Q: What does r2SCAN+rVV10 give for monoclinic P21/c ZrO2 doped with 6.25% Ge on the cation sites (clamped to the polar phase's (111) plane at +3% biaxial strain, in its own lowest orientation, one quasi-random Zr30Ge2O64 cell)?
A: The effective coordination number of germanium is 5.7, the mean bond length at Ge sites is 1.938 Å, the effective coordination number of zirconium is 6.6, the mean bond length at Zr sites is 2.139 Å, the effective coordination number of oxygen is 3.3 and the mean bond length at O sites is 2.121 Å.